compound, system, theory, remark, result
elementary step RhH(CO)4* → Rh(CO)4* + H* on H-covered Rh(111) with 9.9 preadsorbed H atoms per nm², in-plane cell area 1.01 nm², RPBE//rev-vdW-DF2, an adsorbed state may be short-lived; it may split as it lands, transition-state energy relative to the adsorbed reactant 0.01 eV
splitting of chemisorbed CH2N into adsorbed HCN and a hydrogen adatom on Al-terminated NiAl(100), -, harmonic transition-state theory on RPBE//rev-vdW-DF2, "the barrier may be too low, as DFT didn't follow the whole path", log10 of the rate constant of the forward reaction in s⁻¹ at 200 °C 6.9; log10 of the rate constant of the forward reaction in s⁻¹ at 300 °C 8.0; log10 of the rate constant of the forward reaction in s⁻¹ at 400 °C 8.8; base-10 logarithm of the per-site reverse rate constant in s⁻¹ at 300 °C and unit coverages 6.0
gaseous AuBr, name: gold monobromide, binary-encounter-Bethe (BEB) theory on G0W0 levels//ωB97X-D3(BJ), not checked against measurements, electron-impact total ionization cross section (TICS) at 70 eV 11.1 Å²; electron-impact total ionization cross section (TICS) at 100 eV 10.7 Å²; electron-impact total ionization cross section (TICS) at 200 eV 8.44 Å²; electron-impact total ionization cross section (TICS) at 500 eV 4.96 Å²; electron-impact total ionization cross section (TICS) at 1000 eV 3.01 Å²
the reaction SiH2Cl2* → SiH2Cl* + Cl* on Si-terminated IrSi(011) (axes b < a < c) precovered with 2.5 CH2CHCH2 per nm², 1.57 nm² cell, r2SCAN+rVV10//rev-vdW-DF2, the same calculation in rev-vdW-DF2 missed its lab check on clean surfaces' barriers; DFT didn't follow the whole path, "transition-state energy relative to the adsorbed reactant 0.38 eV; reverse activation energy relative to the separately adsorbed products 2.04 eV; Ea,app (from the gas-phase reactant) -0.01 eV"